Simulation summary

Ge3 Mo5 (I4/mcm, tetragonal), -1.5% uniaxial strain along [001]
functional: r2SCAN+SOC
average DOS within approximately ±0.4 eV of the Fermi level: 0.616 states/eV per atom

S6 Se2 Ta3 V1 (P3m1, trigonal)
functional: r2SCAN
average DOS within approximately ±0.4 eV of the Fermi level: 0.408 states/eV per atom
maximum local spin moment: 1.038 Bohr magnetons

Hf2 O7 Ti2 (C2/m, monoclinic)
functional: LDA (VWN)
average DOS within approximately ±0.4 eV of the Fermi level: 0.503 states/eV per atom
near-E$_F$ spin polarization: 84.68 %
maximum local spin moment: 0.802 Bohr magnetons

WNb10 (C2/m)
functional: PBEsol
average DOS within approximately ±0.4 eV of the Fermi level: 1.271 states/eV per atom